Computed values

Within optB88-vdW on rev-vdW-DF2 geometries, an ordered monolayer of the thiol C2H6S (R-SH → RS* + H*, R = ethyl, H* on a surface anion) on clean GaN(101̄0) surface (remark: this kind of calculation missed its lab check) is found to have a packing density with the lowest energy per molecule (out of 2.43, 3.04 and 4.06) of 3.04 molecules/nm². A Ga atom (neighbours O at 1.80, 1.83 and 1.87 Å; H at 1.64 Å; nearest metal Zn at 3.12 Å; 1.64 Å from the defect) at an O vacancy holding one H (charge +1; as H on metal; the missing O was bonded to 3 In and 1 Ga; nearest metals Ga at 1.9 Å, In at 2.3 Å, In at 2.5 Å, In at 2.8 Å and In at 3.5 Å) in a-InGaZnO (In:Ga:Zn = 10:1:1) was studied in r2SCAN (remark: such values missed their lab check; a learned potential made the glass), where its quadrupole coupling C_Q of ⁷¹Ga equals -8.6 MHz and its field-gradient asymmetry η equals 0.49. the decomposition of chemisorbed or physisorbed Al(CH₃)F₂ to surface-bound Al(CH₃)F and F on Al/Ru-terminated RuAl(110) was studied in optB88-vdW//rev-vdW-DF2 (remark: the same calculation in rev-vdW-DF2 missed its lab check; the top lies below the separated reactants or products), where its activation barrier from the adsorbed reactant equals 0.52 eV and its energy of the transition state relative to the gas-phase reactant equals -1.16 eV. Within rev-vdW-DF2, an atomic Mo adsorbate on the Si termination of Mo₃Si(110) after preadsorption of O to an areal density of 14.8 atoms/nm² (in-plane cell area 1.35 nm²) (remark: the surface itself rearranges; the layer rearranges into a lower form than its reference; the layer has a lower arrangement that the search missed) is found to have a net Bader charge on the adsorbate of 1.58 e, a work function change on adsorption of -0.15 eV and a highest harmonic wavenumber of the adsorbate of 338 cm-1. The band of the antisymmetric W-F stretch of F bonded to W (the lower in wavenumber of 2 such; one mode per cell) at the reacting site after the step O-SiMe3* + WF6 → O-WF5* + SiMe3F (earlier: SiMe3(NMe2) binds at O-H and loses NMe2 as HNMe2) on α-cristobalite SiO2(101) with 4.9 single silanols per nm² (1.6 nm² cell) was studied in r2SCAN+rVV10 (remark: not checked against measurements; the product may have lower forms), where its infrared intensity (per cell, field normal to the surface) equals 3.1 km/mol. A free-standing 1.06 nm diameter [001] nanowire of TiSi in Pnma (30 atoms per repeat, as Ti15Si15) was studied in r2SCAN (remark: magnetic here, unlike the bulk, perhaps spuriously; another spin state competes), where its largest atomic magnetic moment equals 0.84 μB, its lowest atomic magnetic moment (negative if opposed to the largest) equals -0.10 μB and its net sum of the atomic magnetic moments (per 30-atom cell) equals 2.17 μB. The reaction H2S(g) → S(surface) + H2(g) on initially bare Rh(111), after adsorbing 12.1 S per nm² (0.75 nm² cell) was studied in rev-vdW-DF2//r2SCAN+rVV10 (remark: r2SCAN+rVV10 missed its lab check; a rebuilt layer, which a real surface needn't reach; r2SCAN+rVV10's magnetism here may be an artefact), where its mean reaction energy (from zero up to this coverage) equals -1.33 eV. An O atom (bonded to 3 In; 3.04 Å from the defect) at an O vacancy (charge +2; the missing O was bonded to 4 In; nearest metals In at 2.2 Å, In at 2.2 Å, In at 2.4 Å, In at 2.4 Å and In at 3.0 Å) in amorphous indium zinc oxide with an atomic In:Zn ratio of 5:1 was studied in LAK on r2SCAN geometries (remark: such values missed their lab check; a learned potential made the glass), where its quadrupole coupling C_Q of ¹⁷O equals 5.51 MHz. Within r2SCAN+rVV10, 4H-SiC(0001̄) with one H on each top C atom, after adsorbing 6.1 H per nm² (surface area of 0.98 nm² per cell) (remark: a rebuilt layer, which a real surface needn't reach; on the hexagonally stacked one of this polytype's two terraces) is found to have a mean Bader charge (added H bonded to 1 Si) of -0.70 e and a mean H-Si bond length (added H bonded to 1 Si) of 1.488 Å. H interstitial in amorphous In-Sn-Zn-O (In:Sn:Zn = 1:1:1) (150-atom model no. 4, EF = E_CBM, chemical potential from ½H₂) was studied in HSE06 (relaxed in HSE06) (remark: a learned potential made the glass; the activation energy is too high, to judge by measurements on In-Ga-Zn oxides), where its lowest formation energy plus long-range migration barrier (charge +1) equals -0.14 eV. the F⁻-induced scission of the Hf–O bond of HfF₃-OSi(OH)₃ (a model cluster for Hf silicate) in water (1 M etchant, 3 more waters treated explicitly, bond from the metal to the incoming group forms first) was studied in ωB97M-V/SMD//B3LYP-D4 (remark: this method missed its lab check; the metal has fewer neighbors than in many solids, so may react far more easily than its film; the metal may hold too few waters; ωB97M-V's barriers on metals are below measured ones; forms with a further bridge, which can be much lower, were left out), where its Gibbs energy barrier at 25 °C (largest rise from the reactants or any minimum reached first) equals 52.8 kJ/mol and its log10 of the Eyring rate per bond in s⁻¹ (25 °C, 1 mol/L of etchant) equals 3.5. the Mn-for-Mo substitution at the coincidence interface of Si-terminated 3C-SiC(111) on tetragonal MoSi₂(110) (one solute per 0.71 nm² of interface, lattice-matched at 4:9 surface cells with a 0.1° twist, mismatch strain of -2% and -2.3% taken up by SiC) was studied in RPBE (remark: the same calculation in r2SCAN missed its lab check; an idealized interface, with no sites tried inside the SiC; includes a transfer of charge that parted faces wouldn't have), where its Rice-Wang change in the work of separation per solute atom (negative if embrittling) (solute on the SiC fracture surface) equals 1.60 eV. An O atom (bonded to 1 H at 0.96 Å and 2 Ga at 1.86 to 1.99 Å; bonded to the added H; 3.7 Å into the amorphous InGa3Zn2O8 from the interface) at an O vacancy with added H (charge +3; 4.2 Å into the amorphous InGa3Zn2O8 from the interface) in a stack of bilayer of a-HfO₂ on top of a-InGa₃Zn₂O₈ was studied in HSE06 (remark: one small model of the interface; includes a wider rearrangement of the stack; atoms move off their sites; the passivant doesn't stay bonded at the defect), where its intrinsic-atomic-orbital (IAO) charge of O (ground state) equals -0.71 e. an O vacancy with added N near the interface of amorphous Al2O3 on β-Ga2O3(-201) (1.1 Å into the β-Ga2O3 from interface 1) was studied in HSE06 (remark: one site in one model; this method missed its lab check), where its transition level above valence band of β-Ga2O3 (+1/0) equals 1.60 eV and its transition level above valence band of β-Ga2O3 (0/-1) equals 2.96 eV. Within rev-vdW-DF2, adsorbed H atom on the Si-terminated (011) surface of IrSi (cell axes b < a < c) carrying 5.1 preadsorbed Cl per nm² (in-plane cell area 1.57 nm²) (remark: this method missed its lab check on clean surfaces) is found to have a formation energy (against H2(g)) of -0.55 eV and a change in adsorption energy from the clean surface (positive if weaker) of -0.19 eV. An O atom (bonded to 3 Ga; 2.64 Å from the defect) at an O vacancy holding one H (charge -1; as H on metal; the missing O was bonded to 2 Ga and 2 Zn; nearest metals Ga at 1.8 Å, Zn at 2.1 Å, Zn at 2.1 Å, Ga at 2.4 Å and Ga at 3.3 Å) in amorphous gallium zinc oxide with an atomic Ga:Zn ratio of 2:1 was studied in r2SCAN (remark: such values missed their lab check; a learned potential made the glass; metals trap two of the electrons; includes a lasting rearrangement of the glass), where its quadrupole coupling C_Q of ¹⁷O equals 5.24 MHz and its field-gradient asymmetry η equals 0.33. An F atom (bonded to C; F-C 1.36 Å; one of 3 alike) of intact adsorbed hexafluorobutadiene on clean AlN(101̄0) (θ = 1.08 nm⁻²) was studied in r2SCAN ΔSCF on r2SCAN+rVV10 geometries (remark: not checked against measurements; at best metastable, as a reacted form is lower), where its core-level F 1s binding-energy shift (relative to F bonded to C in gaseous C4F6, a mean over 3 such atoms) equals -2.85 eV, its initial-state part of the F 1s shift (relative to F bonded to C in gaseous C4F6, a mean over 3 such atoms) equals -1.37 eV and its final-state (screening) part of the F 1s shift (relative to F bonded to C in gaseous C4F6, a mean over 3 such atoms) equals -1.48 eV. Within r2SCAN+rVV10 + transition-state theory with a kT/h prefactor, a regular Al-O bond near the interface of Al₂O₃ on As-terminated In₀.₅Ga₀.₅As(001) (1.0 Å into the amorphous Al2O3 from interface 1, the upper As-terminated (001) face of In0.5Ga0.5As against Al2O3, total charge 0, reaction: Al-O + NH3 → Al-NH2 + H-O) (remark: one path at one site in one model; the bonds that change differ from those named; an end point may not be fully relaxed; the products have a lower arrangement; not checked against measurements) is found to have a log10 of the zero-point-corrected reverse rate per second (at 125 °C) of 8.8 and a log10 of the zero-point-corrected reverse rate per second (at 400 °C) of 10.7. Within rev-vdW-DF2, Si(CH3)2(OC(CH3)(CHC(CH3)(O))) adsorbed on Pt(111) is found to have a longest Si-C bond length within the adsorbate of 1.88 Å. A Zr atom (in ClZr; bonded to Cl, and to 3 O of the surface) of the adsorbed product of the step O-H* + (O)2ZrCl2* → (O)3ZrCl* + HCl (earlier: ZrCl4 binds at O-H and loses Cl as HCl, then the grafted group loses Cl as HCl to another O-H) on hydroxylated α-Al₂O₃(0001) (15.3 bridging OH/nm²) (θ = 0.73 nm⁻²) was studied in r2SCAN ΔSCF on r2SCAN+rVV10 geometries (remark: not checked against measurements; the product may have lower forms; less sure for a transition metal in a compound), where its core-level Zr 3d5/2 binding-energy shift (relative to Zr bonded to 4 Cl in gaseous ZrCl4) equals -3.88 eV, its initial-state part of the Zr 3d5/2 shift (relative to Zr bonded to 4 Cl in gaseous ZrCl4) equals -3.28 eV and its final-state (screening) part of the Zr 3d5/2 shift (relative to Zr bonded to 4 Cl in gaseous ZrCl4) equals -0.60 eV. Within PBEsol at r2SCAN's lattice, a Zn vacancy neighboring an Al-for-Zn substitution in wurtzite zinc oxide (charge state -1, C1 symmetry) (remark: the defect has a further local mode, which wasn't calculated) is found to have a mean distance from Al to 3 O neighbours (for the defect's Al) of 1.786 Å. Within r2SCAN with HSE06 band edges, a Bi-for-Li substitution in LiNbO3-type lithium tantalate (remark: an unsure finite-size correction) is found to have a zero phonon line (electron capture at charge +4) of 3.63 eV, a relaxation energy (electron capture at charge +4) of 1.24 eV, a mean phonon energy (electron capture at charge +4) of 69 meV, a lower bound on the Huang Rhys factor (electron capture at charge +4) of 17.8, a classical barrier to nonradiative capture (electron capture at charge +4) of 1.15 eV and an emission width at 300 K (electron capture at charge +4) of 0.74 eV. Within RPBE, Mg substituting for Si at the (114)[1-10] symmetric tilt grain boundary in C11b WSi2 (one solute atom per 0.82 nm²) (remark: not checked against measurements) is found to have a segregation energy from a substitutional site in bulk WSi2 (negative if bound) (most stable site) of -0.29 eV. Within r2SCAN, an O atom (of a hydroxyl; neighbours Ga at 1.91 Å (which has 5 O), In at 2.37 Å (6 O); H at 0.974 Å; 0.97 Å from the defect) at interstitial H (charge +1; as a hydroxyl; nearest metals Ga at 2.3 Å, Ga at 2.6 Å, In at 2.6 Å, In at 3.0 Å and Ga at 3.0 Å) in amorphous In-Ga-Zn oxide (In:Ga:Zn = 2:3:1) (remark: not checked against measurements; a learned potential made the glass; without the cell's charged background, about 0.2 eV higher per unit of positive charge; with the core hole its sign may differ) is found to have an initial-state O 1s binding-energy shift (relative to its element's mean in the defect-free film) of 0.52 eV and an initial-state O 1s binding-energy shift (relative to the same atom without the defect) of 1.01 eV. tungsten diffusion in the Ru lattice was studied in PBEsol (remark: the same calculation in r2SCAN missed its lab check), where its activation energy including any defect formation equals 5.56 eV. SiHCl2 adsorbed on Ni/Si-terminated NiSi(111) precovered with 2.6 PF3 per nm² (1.16 nm² cell) was studied in rev-vdW-DF2, where its shortest bond from adsorbate Si to surface Si equals 2.37 Å, its longest Cl-Si bond length within the adsorbate equals 2.09 Å and its Si-H bond length within the adsorbate equals 1.48 Å. the first transition state in the aqueous cleavage of the Al-O bond of Al(OH)2(H2O)-OAl(OH)2(H2O) (a cluster model of Al2O3) by H3PO4 (3 further explicit waters, etchant at 1 mol/L, a path on which the metal first binds the new group; at this point: Al-O forms) was studied in B3LYP-D4/C-PCM, where its magnitude of the imaginary frequency equals 118 cm-1 and its Al-O distance (forming bond) equals 2.492 Å. A Tc-for-Si substitution in β-silicon nitride in P6₃/m, No. 176 (charge +2, spin 1/2, about Cs symmetry, nucleus: Tc with 4 N at 1.82 to 1.85 Å, part of the defect and with the most spin) was studied in DD-PBE0 on HSE06 geometries, where its net spin on the atom (in its Voronoi cell) equals 0.686 electrons. Within r2SCAN on HSE06 geometries, a Cr-for-La substitution in A-lanthanum oxide (charge -2, spin 5/2, about C1 symmetry, nucleus: O with 5 La at 2.42 to 2.80 Å, 3.0 Å from the atom with the most spin) (remark: this charge is never the stable one; the ground state is unsure; in a test radical the isotropic part was over 25% off the all-electron value) is found to have an isotropic ¹⁷O hyperfine coupling a of -6.24 MHz and an axial ¹⁷O hyperfine coupling b (A∥ = a + 2b) of -1.43 MHz. the reaction CH2CO* → CH2C* + O* on Ir(100) was studied in r2SCAN+rVV10//rev-vdW-DF2 (remark: the same calculation in rev-vdW-DF2 missed its lab check), where its activation barrier from the adsorbed reactant equals 0.89 eV and its energy of the transition state relative to the gas-phase reactant equals -1.86 eV. Within r2SCAN ΔSCF on r2SCAN+rVV10 geometries, a C atom (bonded to 3 H and C; one of 3 alike) of intact adsorbed AlEt3 on Si(100)-(2×1):H,NH₂ with one of each on every dimer and all NH₂ along the same edge of the row (θ = 0.85 nm⁻²) (remark: its lab check passed, but had no case like this) is found to have a core-level C 1s binding energy (from the vacuum level of the adsorbate-free surface, calibrated to one measured line) of 288.53 eV. A Zn atom (with a share of the trapped electrons; neighbours O at 1.96, 2.01 and 2.04 Å; nearest metal Ga at 2.54 Å; 2.29 Å from the defect) at interstitial H (charge -1; as a hydroxyl; nearest metals Zn at 2.3 Å, Ga at 2.3 Å, Ga at 2.4 Å, Ga at 2.7 Å and Ga at 3.0 Å) in amorphous Ga-Zn oxide (Ga:Zn = 5:1) was studied in r2SCAN (remark: such values missed their lab check; a learned potential made the glass; metals trap two of the electrons; includes a lasting rearrangement of the glass; the sign means little, as η is near 1), where its quadrupole coupling C_Q of ⁶⁷Zn equals 16.6 MHz and its field-gradient asymmetry η equals 1.